First-principles data

Formula	Case	Theory	Remark	Enthalpy of mixing from the two-dimensional end members Nb2SSe3 and Nb2STe3 of the same structure type [meV atom⁻¹]
ordered NbS0.5Te1.25Se0.25	nanosheet	optB86b-vdW	doubtful: it includes the strain energy of another functional's geometry	-5.501
Nb2STe2Se	sheet	optB86b-vdW	doubtful: it includes the strain energy of another functional's geometry	-11.10